DFT results

When ordered Sn₀.₅Si₀.₅O₂ (space group P6₃) is calculated with WC (remark: doubtful: it includes the strain energy of another functional's geometry), the formation energy is -2.02 eV per atom.
We ran r2SCAN+rVV10+SOC on Hf substituting for Nb (14-fold site) in GaNb₃C (space group Cmcm) (1-in-18 replacement) (remark: doubtful: it includes the strain energy of another functional's geometry) and found that its energy of substitution is -0.28 eV.
When a freestanding sheet of WTe₂ (space group Pmn2₁) (thickness 1 layer) is calculated with r2SCAN+rVV10, the formation energy is -0.04 eV per atom.
We ran DFT (LDA) on a neutral interstitial O atom in Ga₂Pd₄HfSc (space group P-6m2) (32-atom supercell) and found that its D(E) averaged from about 0.4 eV below to about 0.4 eV above EF is 0.513 states/eV per atom.
When MnK₂Cl₄Br₂(101) surface (space group I4/mmm) (17.0 Å thick film) is calculated with DFT-r2SCAN, the surface energy is 0.09 J m-2.
We ran HSE06+D3(BJ) on a freestanding sheet of beta-TcCl₃ (layer count 3) and found that its ionization potential (IP) is 6.43 eV.
We ran DFT-HSE06 on Ga₂Pd₃Mn (space group P4/mmm) and found that its calculated band-gap energy is 0.00 eV.
We ran DFT-PBEsol on a neutral Bi interstitial in Sc6BiO12 (space group R-3) (38-atom cell, from the pure elements) and found that its E_form is 0.36 eV.
When Mo₂NbSe₆ (space group Cm) is calculated with r2SCAN+D3(BJ), the average volume per atom is 20.8 Å³ per atom.
We ran AM05 on N substituting for O (4-fold site) in WIn₆O₁₂ (space group R-3) (8.33% N-doped) (remark: doubtful) and found that its calculated maximum bandgap in the neighbourhood of the Fermi energy is 0.985 eV.
We ran PBEsol+DMFT on Sn₂Co₂Ca(100) surface (space group I4/mmm) (6.3 Å thick film) and found that its long-time d-shell moment in the paramagnet (maximum over sites) is 0.995 μB, its maximum equal-time d-shell moment is 1.644 μB and its quasiparticle mass enhancement is 2.367.
When CoHfGe(001) surface (space group Pnma) (10.7 Å thick film) is calculated with DFT-r2SCAN, the D(E) averaged from about 0.2 eV below to about 0.2 eV above EF is 0.849 states/eV per atom.
When a neutral vacancy on the As sublattice (site 2 of 2) in HfAs (space group R3m) (Hf-rich case, periodic cell with 28 atoms) is calculated with WC (remark: doubtful: it includes the strain energy of another functional's geometry), the E_form is 1.48 eV.
We ran DFT-HSE06 on the (010) surface of Hf3Pd2NiGaAl2 (space group Amm2) (18.2 Å film) and found that its D(E) averaged from about 0.2 eV below to about 0.2 eV above EF is 0.345 states/eV per atom.
When As substituting for Te in Mg2CdHgTe4 (space group I-4) (1 in 16) is calculated with HISS (remark: doubtful), the total magnetization of the cell is 1 μB.
When ZnAgCuSiS₄ (space group Pc) is calculated with DFT-r2SCAN, the average volume per atom is 19.3 Å³ per atom.
When Ni₃Ru₄Mo (space group Pmm2) is calculated with DFT-r2SCAN, the D(E) averaged from about 0.4 eV below to about 0.4 eV above EF is 1.118 states/eV per atom.
When CuYGdO₄ (space group Cmcm) is calculated with PBEsol+DMFT, the long-time d-shell moment in the paramagnet (maximum over sites) is 0.213 μB, the maximum equal-time d-shell moment is 0.791 μB and the quasiparticle mass enhancement is 1.964.
When a freestanding sheet of CrTlO₂Cl₂ (space group Pmm2) (layer count 2) is calculated with r2SCAN+rVV10, the cleaving energy is 0.27 J m-2.
When AlPdSrBa(11-20) surface (space group R3m) (6.6 Å thick film) is calculated with DFT-PBEsol, the D(E) averaged from about 0.2 eV below to about 0.2 eV above EF is 0.993 states/eV per atom.
We ran DFT-r2SCAN on AuCu₃ZrLi (space group R3m) and found that its D(E) averaged from about 0.4 eV below to about 0.4 eV above EF is 0.522 states/eV per atom.
When Ni₃GeSi (space group P-6m2) is calculated with DFT-r2SCAN, the formation energy is -0.36 eV per atom.
We ran DFT-PBEsol on the (110) surface of TiHfCN (space group P4/mmm) (6.6 Å film) and found that its D(E) averaged from about 0.2 eV below to about 0.2 eV above EF is 0.303 states/eV per atom.
When a neutral vacancy on the Pb sublattice (next to 1 S, 2 Se and 3 Te) in ordered PbS₀.₂₅Se₀.₂₅Te₀.₅ (space group P2/m) (supercell size: 32 atoms, reference: pure elements) is calculated with PET-MAD-S 1.6 (machine-learned potential), the E_form is 1.36 eV.